When L10 CoNi [P4/mmm] is calculated with r2SCAN, the altermagnetic (AM) stabilisation energy ΔE = min(E$_{non}$-AM) − min(E$_{AM}$) is -533.8 meV per magnetic atom. We ran r2SCAN on Mn$_4$Ca$_3$NaTe$_8$ [R$\bar{3}$m, #166] and found that its mean atomic volume is 28.2 Å³ per atom. We ran r2SCAN on Sn$_5$Fe$_3$La$_2$ [P$\bar{1}$, #2] and found that its ΔE$_f$ is -0.42 eV atom⁻¹. When the (001) Fe$_4$LaCa$_3$Si$_4$ surface [P4mm, #99] is calculated with r2SCAN, the surface formation energy is 0.47 J m⁻². When Co$_2$MgSi$_4$O$_{10}$F$_2$ [C2/m, #12] is calculated with r2SCAN+U+rVV10 (remark: the magnetic order is undecided), the maximum magnetic moment on an individual atom is 2.63 μB, the μ$_{0M}$ is 0.31 T and the E(lowest non-FM order) − E(FM) is 0.0 meV per magnetic atom. When the (0001) BiAu$_4$SrBaCs$_3$ surface [R3m, #160] is calculated with r2SCAN+rVV10, the surface formation energy is 0.36 J m⁻². When ScCuBaS$_3$ [Cmcm, #63] is calculated with r2SCAN, the shear modulus μ is 39 GPa and the Young's modulus of elasticity is 98 GPa. We ran r2SCAN+rVV10 on Sr$_2$As [P2$_1$/c, #14] and found that its maximum magnetic moment on an individual atom is 0.07 μB and its μ$_{0M}$ is 0.00 T. When Au$_7$As$_3$ [Cmc2$_1$, #36] (no spin) is calculated with r2SCAN+rVV10, the ρ is 13.76 g/cm^3, the energy of cohesion is 3.44 eV atom⁻¹ and the density of states at the Fermi energy is 0.377 per eV per atom. We ran r2SCAN+U on rhombohedral Li2CuFeRh4O9 [R3m, rhombohedral] and found that its mean atomic volume is 10.4 Å³ per atom. We ran r2SCAN on RuReO4 [Pnc2] and found that its net magnetization is 0.00 μB per atom. We ran r2SCAN on Fe3CoBe16Si4 [P-43m] and found that its bulk modulus is 180 GPa.